formula  case  theory  remark  result
monolayer MoSSe (Se side down) on RuAl(110)  -  r²SCAN+rVV10  -  unrelaxed separation energy per unit area 1.247 J/m²; equilibrium interlayer distance d_eq 2.511 Å; contact work function 4.834 eV; VL shift on addition of the two-dimensional layer 0.396 eV
P_Si at the Ti3SiC2(0001)/4H-SiC(0001) interface  0.76×10¹⁴/cm²  r2SCAN  carriers limit the shift; an idealized interface; this method failed its lab check on Si and Ge  change in electron barrier height upon doping -0.15 eV